Formula, Method, Remark, Result
"Zn0.375Cd0.625Se/Zn0.5625Cd0.125Mg0.3125Se0.375Te0.625, pseudomorphic on InP(001)", HSE06 + SOC, -, electron barrier from the first layer into the second 0.833 eV; hole barrier from the first layer into the second -0.488 eV; theoretical first layer's gap 1.62 eV; theoretical second layer's gap 1.96 eV
BaO(100) on a P(010) substrate, r2SCAN+rVV10, -, work of separation 0.469 J/m²; shortest distance across 3.54 Å; interface dipole -1.28 eV
a-ZrO2–CdTi interface, r2SCAN, a learned potential made the glass; this method failed a lab check: effective work function on HfO₂, effective work function 3.73 eV
"ZrAl3(101) contact to InVO4(001), fit 2", r2SCAN+rVV10 with HSE06 band edges, this method failed a lab check: a barrier's change between two metals on one substrate, electron barrier 0.664 eV; hole barrier 3.98 eV
LiNbO2(0001) on a KAlF4(102) substrate, r2SCAN+rVV10, -, work of separation 0.662 J/m²; shortest distance across 1.83 Å; interface dipole -0.101 eV
Ag(100) contact to TlInTe2(100), r2SCAN+rVV10 with HSE06 band edges, this method failed a lab check: a barrier's change between two metals on one substrate, electron barrier 0.125 eV; hole barrier 0.788 eV
interface between Pb(001) and rutile-type GeO2(101), r2SCAN+rVV10, this method failed a lab check: a work of adhesion's change between two substrates, work of separation 0.840 J/m²; work of adhesion (at most twice the metal's surface energy) 0.836 J/m²
IrSi(101) on a CaO(100) substrate, r2SCAN+rVV10, this method failed a lab check: work of separation, work of separation 1.40 J/m²
interface between Sb(0001) and TaN-terminated ε-TaN-type TaN(11−21), r2SCAN+rVV10, -, work of separation 1.38 J/m²; work of adhesion (at most twice the metal's surface energy) 0.601 J/m²; contact angle 0 degrees; spacing 2.39 Å
"Ta(110) on a La2O2S(0001) substrate, fit 2", r2SCAN+rVV10, this method failed a lab check: work of separation, work of separation 1.85 J/m²
W3Al on amorphous HfO2, r2SCAN, a learned potential made the glass, work function of the parted electrode 4.22 eV; unrelaxed work of separation 2.46 J/m²
film of SrZn2As2(0001) on InP(111)B, r2SCAN+rVV10 with HSE06 band edges, -, valence offset (film less substrate) 0.123 eV; conduction offset (film less substrate) -0.171 eV